Calculated properties

HfSn₂Te₅Se, two-dimensional structure | DFT (LDA) | DOS near EF (about ±0.4 eV): 0.356 states/eV per atom
orthorhombic PbSiGe₂ [Pmm2, orthorhombic], P(Si) center, 25% P | DFT-PBEsol | DOS near EF (about ±0.4 eV): 0.189 states/eV per atom
Nb₂AlC MAX phase [P6₃/mmc, hexagonal], under -0.75% of biaxial strain in the (0001) plane (on the ordered crystal's own axes) | DFT (LDA) | DOS near EF (about ±0.4 eV): 0.364 states/eV per atom
V2S3Se [P3m1], Te substituting for S (site 3 of 3), 1 in 12 | AM05 | DOS near EF (about ±0.4 eV): 0.636 states/eV per atom | degree of spin polarisation around EF: -8.85 % | net spin magnetisation per cell: 5.267 μ_B | largest local magnetic moment (spin contribution): 0.561 μ_B
orthorhombic ReCoP [Pnma, orthorhombic] | DFT-PBE | DOS near EF (about ±0.4 eV): 0.815 states/eV per atom | shear modulus (VRH average): 105.2 GPa | isotropic Young's modulus in the Voigt–Reuss–Hill (VRH) scheme: 280.2 GPa | νH: 0.331 | longitudinal acoustic velocity (polycrystalline average): 5.708 km/s | speed of sound (shear waves, polycrystal): 2.866 km/s
orthorhombic HfSnTe₄ [Imma, orthorhombic], Cl(Te) center (next to 2 Hf and 1 Sn), 12.5% Cl | DFT-PBEsol | DOS near EF (about ±0.4 eV): 0.403 states/eV per atom
orthorhombic HfFeSi [Pnma, orthorhombic] | DFT-PBEsol | DOS near EF (about ±0.4 eV): 0.538 states/eV per atom
orthorhombic HfTiN₂ [Pmmn, orthorhombic], Sn(Ti) center, 1 in 8 | DFT-PBEsol | DOS near EF (about ±0.4 eV): 0.342 states/eV per atom
body-centered cubic tantalum, neutral Oᵢ center, 32-atom cell | DFT-PBE | DOS near EF (about ±0.4 eV): 1.144 states/eV per atom
trigonal Ge₅SiC₂ [P3m1, trigonal] | DFT-PBEsol | DOS near EF (about ±0.4 eV): 0.138 states/eV per atom
monoclinic Ti₄Mo₄C₅ [Cm, monoclinic] | DFT-r2SCAN | DOS near EF (about ±0.4 eV): 0.499 states/eV per atom
trigonal TaSiC₂ [P3m1, trigonal], neutral v(C) center (next to 3 Si and 1 Ta), 36-atom cell | DFT-PBEsol | DOS near EF (about ±0.4 eV): 0.413 states/eV per atom
rhombohedral Ti₂NbTa₂C₅ [R3m, rhombohedral], W(Ti) center (site 1 of 2), 16.7% W | DFT-PBEsol | DOS near EF (about ±0.4 eV): 0.313 states/eV per atom
TaW2Mo2N5 [P3m1], neutral W vacancy (site 1 of 2), 40-atom cell | r2SCAN+SOC | DOS near EF (about ±0.4 eV): 0.380 states/eV per atom
trigonal SiSn [P3m1, trigonal], neutral v(Sn) center (next to 4 Sn), 24-atom cell | DFT-r2SCAN | DOS near EF (about ±0.4 eV): 0.276 states/eV per atom
trigonal Hf₄TiS₂Se₈ [P3m1, trigonal] | PBE+D3(BJ) | DOS near EF (about ±0.4 eV): 0.160 states/eV per atom
tetragonal Li₂MgBi [P4/mmm, tetragonal] | DFT-PBE | DOS near EF (about ±0.4 eV): 0.250 states/eV per atom | shear modulus (VRH average): 25.26 GPa | isotropic Young's modulus in the Voigt–Reuss–Hill (VRH) scheme: 59.63 GPa | elastic stiffness coefficient c11: 76.12 GPa | elastic stiffness coefficient c12: 16.72 GPa | elastic stiffness coefficient c13: 10.74 GPa
orthorhombic Ca₃Al₂Ge₂ [Immm, orthorhombic], neutral v(Ca) center (7-fold site), 35-atom cell | DFT-PBE | DOS near EF (about ±0.4 eV): 0.303 states/eV per atom
TiTaAl6 [Cmmm], neutral N interstitial, 32-atom cell | rSCAN | DOS near EF (about ±0.4 eV): 0.285 states/eV per atom
CdFeO2 [R-3m], N substituting for O, 25% N | DFT-PBE | DOS near EF (about ±0.4 eV): 0.717 states/eV per atom | degree of spin polarisation around EF: -64.31 % | net spin magnetisation per cell: 7.743 μ_B | largest local magnetic moment (spin contribution): 3.692 μ_B
rhombohedral WMoB₄ [R3m, rhombohedral], S(B) center (site 2 of 4), 1 in 16 | DFT-PBEsol | DOS near EF (about ±0.4 eV): 0.256 states/eV per atom
trigonal Ga₂AlN₂As [P3m1, trigonal], Cd(Al) center, 1 in 4 | DFT-PBE | DOS near EF (about ±0.4 eV): 0.093 states/eV per atom
Hf2TiCN2 [Imm2], neutral B interstitial, 30-atom cell | DFT-PBE | DOS near EF (about ±0.4 eV): 0.317 states/eV per atom
Hf2Zr3CN4 [Cm], neutral N vacancy (site 2 of 4), 30-atom cell | DFT-PBEsol | DOS near EF (about ±0.4 eV): 0.290 states/eV per atom